We ran scalar-relativistic CCSD(T) on an isolated pair of neutral N and S atoms (lowest electronic state found, head-on collision, by centre-of-mass energy) (remark: not checked against measurements) and found that its distance of closest approach (at 1 eV) is 1.173 Å, its distance of closest approach (at 3 eV) is 1.137 Å, its distance of closest approach (at 10 eV) is 1.052 Å, its distance of closest approach (at 30 eV) is 0.923 Å, its distance of closest approach (at 100 eV) is 0.732 Å and its distance of closest approach (at 300 eV) is 0.506 Å. We ran scalar-relativistic LDA on a neutral Ti atom interacting with a neutral I atom in vacuum (lowest electronic state found, head-on collision, vs. center-of-mass energy) (remark: not checked against measurements) and found that its distance of closest approach (at 1000 eV) is 0.611 Å and its distance of closest approach (at 3000 eV) is 0.427 Å. We ran scalar-relativistic CCSD(T) on a neutral F atom interacting with a neutral Hg atom in vacuum (lowest electronic state found, head-on collision, vs. center-of-mass energy) (remark: not checked against measurements) and found that its distance of closest approach (at 1 eV) is 1.647 Å, its distance of closest approach (at 3 eV) is 1.557 Å, its distance of closest approach (at 10 eV) is 1.397 Å, its distance of closest approach (at 30 eV) is 1.205 Å, its distance of closest approach (at 100 eV) is 0.959 Å and its distance of closest approach (at 300 eV) is 0.733 Å. We ran scalar-relativistic ωB97M-V on a neutral La atom interacting with a neutral Os atom in vacuum (lowest electronic state found, head-on collision, vs. center-of-mass energy) (remark: not checked against measurements; lacks spin-orbit coupling, which matters here) and found that its distance of closest approach (at 1 eV) is 1.751 Å, its distance of closest approach (at 3 eV) is 1.707 Å, its distance of closest approach (at 10 eV) is 1.608 Å, its distance of closest approach (at 30 eV) is 1.453 Å, its distance of closest approach (at 100 eV) is 1.232 Å and its distance of closest approach (at 300 eV) is 1.010 Å. We ran scalar-relativistic LDA on a neutral N atom interacting with a neutral Ga atom in vacuum (lowest electronic state found, head-on collision, vs. center-of-mass energy) (remark: not checked against measurements) and found that its distance of closest approach (at 1000 eV) is 0.3788 Å and its distance of closest approach (at 3000 eV) is 0.2352 Å. We ran scalar-relativistic r2SCAN on a neutral Y atom interacting with a neutral W atom in vacuum (lowest electronic state found, head-on collision, vs. center-of-mass energy) (remark: not checked against measurements) and found that its distance of closest approach (at 300 eV) is 0.938 Å, its distance of closest approach (at 1000 eV) is 0.699 Å and its distance of closest approach (at 3000 eV) is 0.516 Å. When a neutral Y atom interacting with a neutral Au atom in vacuum (lowest electronic state found, head-on collision, vs. center-of-mass energy) is calculated with scalar-relativistic Hartree-Fock (remark: not checked against measurements), the distance of closest approach (at 1 eV) is 2.142 Å, the distance of closest approach (at 3 eV) is 2.008 Å, the distance of closest approach (at 10 eV) is 1.755 Å, the distance of closest approach (at 30 eV) is 1.488 Å, the distance of closest approach (at 100 eV) is 1.205 Å and the distance of closest approach (at 300 eV) is 0.965 Å. We ran scalar-relativistic r2SCAN on a neutral Mn atom interacting with a neutral Ge atom in vacuum (lowest electronic state found, head-on collision, vs. center-of-mass energy) (remark: not checked against measurements) and found that its distance of closest approach (at 1 eV) is 1.758 Å, its distance of closest approach (at 3 eV) is 1.663 Å, its distance of closest approach (at 10 eV) is 1.481 Å, its distance of closest approach (at 30 eV) is 1.256 Å, its distance of closest approach (at 100 eV) is 0.997 Å and its distance of closest approach (at 300 eV) is 0.767 Å. When a neutral Na atom interacting with a neutral Hg atom in vacuum (lowest electronic state found, head-on collision, vs. center-of-mass energy) is calculated with scalar-relativistic ωB97M-V (remark: not checked against measurements), the distance of closest approach (at 1 eV) is 2.277 Å, the distance of closest approach (at 3 eV) is 1.970 Å, the distance of closest approach (at 10 eV) is 1.621 Å, the distance of closest approach (at 30 eV) is 1.327 Å, the distance of closest approach (at 100 eV) is 1.033 Å and the distance of closest approach (at 300 eV) is 0.780 Å. When a neutral Al atom interacting with a neutral Ge atom in vacuum (lowest electronic state found, head-on collision, vs. center-of-mass energy) is calculated with scalar-relativistic CCSD(T) (remark: not checked against measurements), the distance of closest approach (at 1000 eV) is 0.4677 Å and the distance of closest approach (at 3000 eV) is 0.3107 Å. We ran scalar-relativistic r2SCAN on a neutral Mg atom interacting with a neutral Lu atom in vacuum (lowest electronic state found, head-on collision, vs. center-of-mass energy) (remark: not checked against measurements) and found that its distance of closest approach (at 1000 eV) is 0.533 Å and its distance of closest approach (at 3000 eV) is 0.3676 Å. When an isolated pair of neutral Si and Cu atoms (lowest electronic state found, head-on collision, by centre-of-mass energy) is calculated with scalar-relativistic LDA (remark: not checked against measurements), the distance of closest approach (at 1 eV) is 1.562 Å, the distance of closest approach (at 3 eV) is 1.488 Å, the distance of closest approach (at 10 eV) is 1.327 Å, the distance of closest approach (at 30 eV) is 1.113 Å, the distance of closest approach (at 100 eV) is 0.876 Å and the distance of closest approach (at 300 eV) is 0.678 Å. We ran scalar-relativistic Hartree-Fock on an isolated pair of neutral Mn and Ru atoms (lowest electronic state found, head-on collision, by centre-of-mass energy) (remark: not checked against measurements) and found that its distance of closest approach (at 10 eV) is 1.623 Å, its distance of closest approach (at 30 eV) is 1.288 Å, its distance of closest approach (at 100 eV) is 1.017 Å, its distance of closest approach (at 300 eV) is 0.802 Å, its distance of closest approach (at 1000 eV) is 0.599 Å and its distance of closest approach (at 3000 eV) is 0.4177 Å. We ran scalar-relativistic MP2 on an isolated pair of neutral Zr and Ag atoms (lowest electronic state found, head-on collision, by centre-of-mass energy) (remark: not checked against measurements) and found that its distance of closest approach (at 1 eV) is 2.024 Å, its distance of closest approach (at 3 eV) is 1.891 Å, its distance of closest approach (at 10 eV) is 1.666 Å, its distance of closest approach (at 30 eV) is 1.425 Å, its distance of closest approach (at 100 eV) is 1.152 Å and its distance of closest approach (at 300 eV) is 0.919 Å. We ran scalar-relativistic PBE0 on a neutral Ar atom interacting with a neutral Ba atom in vacuum (lowest electronic state found, head-on collision, vs. center-of-mass energy) (remark: not checked against measurements) and found that its distance of closest approach (at 1 eV) is 2.565 Å, its distance of closest approach (at 3 eV) is 2.235 Å, its distance of closest approach (at 10 eV) is 1.874 Å, its distance of closest approach (at 30 eV) is 1.538 Å, its distance of closest approach (at 100 eV) is 1.177 Å and its distance of closest approach (at 300 eV) is 0.871 Å. We ran scalar-relativistic CCSD(T) on an isolated pair of neutral Pd and Sn atoms (lowest electronic state found, head-on collision, by centre-of-mass energy) (remark: not checked against measurements) and found that its distance of closest approach (at 1 eV) is 1.902 Å, its distance of closest approach (at 3 eV) is 1.830 Å, its distance of closest approach (at 10 eV) is 1.677 Å, its distance of closest approach (at 30 eV) is 1.479 Å, its distance of closest approach (at 100 eV) is 1.220 Å and its distance of closest approach (at 300 eV) is 0.966 Å. When a neutral Al atom interacting with a neutral Hf atom in vacuum (lowest electronic state found, head-on collision, vs. center-of-mass energy) is calculated with scalar-relativistic MP2 (remark: not checked against measurements), the distance of closest approach (at 300 eV) is 0.773 Å, the distance of closest approach (at 1000 eV) is 0.546 Å and the distance of closest approach (at 3000 eV) is 0.3793 Å. When a neutral O atom interacting with a neutral K atom in vacuum (lowest electronic state found, head-on collision, vs. center-of-mass energy) is calculated with scalar-relativistic r2SCAN (remark: not checked against measurements), the distance of closest approach (at 1 eV) is 1.487 Å, the distance of closest approach (at 3 eV) is 1.385 Å, the distance of closest approach (at 10 eV) is 1.176 Å, the distance of closest approach (at 30 eV) is 0.963 Å, the distance of closest approach (at 100 eV) is 0.748 Å and the distance of closest approach (at 300 eV) is 0.559 Å. We ran scalar-relativistic CCSD(T) on an isolated pair of neutral Cu and Ir atoms (lowest electronic state found, head-on collision, by centre-of-mass energy) (remark: not checked against measurements; lacks spin-orbit coupling, which matters here) and found that its distance of closest approach (at 1 eV) is 1.820 Å, its distance of closest approach (at 3 eV) is 1.728 Å, its distance of closest approach (at 10 eV) is 1.552 Å, its distance of closest approach (at 30 eV) is 1.338 Å and its distance of closest approach (at 100 eV) is 1.092 Å. We ran scalar-relativistic Hartree-Fock on an isolated pair of neutral Ne and Na atoms (lowest electronic state found, head-on collision, by centre-of-mass energy) (remark: not checked against measurements) and found that its distance of closest approach (at 1 eV) is 1.778 Å, its distance of closest approach (at 3 eV) is 1.517 Å, its distance of closest approach (at 10 eV) is 1.260 Å, its distance of closest approach (at 30 eV) is 1.035 Å, its distance of closest approach (at 100 eV) is 0.748 Å and its distance of closest approach (at 300 eV) is 0.4975 Å. We ran scalar-relativistic Hartree-Fock on a neutral Tc atom interacting with a neutral Te atom in vacuum (lowest electronic state found, head-on collision, vs. center-of-mass energy) (remark: not checked against measurements) and found that its distance of closest approach (at 1000 eV) is 0.711 Å and its distance of closest approach (at 3000 eV) is 0.511 Å. When a neutral Br atom interacting with a neutral W atom in vacuum (lowest electronic state found, head-on collision, vs. center-of-mass energy) is calculated with scalar-relativistic Hartree-Fock (remark: not checked against measurements), the distance of closest approach (at 300 eV) is 0.923 Å, the distance of closest approach (at 1000 eV) is 0.680 Å and the distance of closest approach (at 3000 eV) is 0.503 Å. When an isolated pair of neutral C and Lu atoms (lowest electronic state found, head-on collision, by centre-of-mass energy) is calculated with scalar-relativistic ωB97M-V (remark: not checked against measurements), the distance of closest approach (at 1000 eV) is 0.4334 Å and the distance of closest approach (at 3000 eV) is 0.2876 Å. We ran scalar-relativistic Hartree-Fock on a neutral As atom interacting with a neutral Pb atom in vacuum (lowest electronic state found, head-on collision, vs. center-of-mass energy) (remark: not checked against measurements; lacks spin-orbit coupling, which matters here) and found that its distance of closest approach (at 1 eV) is 2.149 Å, its distance of closest approach (at 3 eV) is 1.978 Å, its distance of closest approach (at 10 eV) is 1.730 Å, its distance of closest approach (at 30 eV) is 1.475 Å and its distance of closest approach (at 100 eV) is 1.189 Å. When a neutral K atom interacting with a neutral Se atom in vacuum (lowest electronic state found, head-on collision, vs. center-of-mass energy) is calculated with scalar-relativistic Hartree-Fock (remark: not checked against measurements), the distance of closest approach (at 1000 eV) is 0.532 Å and the distance of closest approach (at 3000 eV) is 0.3606 Å. When an isolated pair of neutral K and Y atoms (lowest electronic state found, head-on collision, by centre-of-mass energy) is calculated with scalar-relativistic ωB97M-V (remark: not checked against measurements), the distance of closest approach (at 1000 eV) is 0.554 Å and the distance of closest approach (at 3000 eV) is 0.3794 Å. When an isolated pair of neutral S and I atoms (lowest electronic state found, head-on collision, by centre-of-mass energy) is calculated with scalar-relativistic Hartree-Fock (remark: not checked against measurements), the distance of closest approach (at 1000 eV) is 0.585 Å and the distance of closest approach (at 3000 eV) is 0.3919 Å. When a neutral C atom interacting with a neutral V atom in vacuum (lowest electronic state found, head-on collision, vs. center-of-mass energy) is calculated with scalar-relativistic Hartree-Fock (remark: not checked against measurements), the distance of closest approach (at 3 eV) is 1.354 Å, the distance of closest approach (at 10 eV) is 1.121 Å, the distance of closest approach (at 30 eV) is 0.921 Å, the distance of closest approach (at 100 eV) is 0.711 Å, the distance of closest approach (at 300 eV) is 0.525 Å and the distance of closest approach (at 1000 eV) is 0.3292 Å. We ran scalar-relativistic MP2 on a neutral Co atom interacting with a neutral Pt atom in vacuum (lowest electronic state found, head-on collision, vs. center-of-mass energy) (remark: not checked against measurements; lacks spin-orbit coupling, which matters here) and found that its distance of closest approach (at 30 eV) is 1.310 Å and its distance of closest approach (at 100 eV) is 1.076 Å. We ran scalar-relativistic LDA on a neutral Au atom interacting with a neutral Tl atom in vacuum (lowest electronic state found, head-on collision, vs. center-of-mass energy) (remark: not checked against measurements) and found that its distance of closest approach (at 300 eV) is 1.057 Å, its distance of closest approach (at 1000 eV) is 0.802 Å and its distance of closest approach (at 3000 eV) is 0.602 Å. We ran scalar-relativistic PBE0 on a neutral Mo atom interacting with a neutral Ta atom in vacuum (lowest electronic state found, head-on collision, vs. center-of-mass energy) (remark: not checked against measurements; lacks spin-orbit coupling, which matters here) and found that its distance of closest approach (at 1 eV) is 1.687 Å, its distance of closest approach (at 3 eV) is 1.630 Å, its distance of closest approach (at 10 eV) is 1.513 Å, its distance of closest approach (at 30 eV) is 1.357 Å and its distance of closest approach (at 100 eV) is 1.143 Å. When an isolated pair of neutral In and Ta atoms (lowest electronic state found, head-on collision, by centre-of-mass energy) is calculated with scalar-relativistic ωB97M-V (remark: not checked against measurements), the distance of closest approach (at 300 eV) is 0.976 Å, the distance of closest approach (at 1000 eV) is 0.734 Å and the distance of closest approach (at 3000 eV) is 0.541 Å.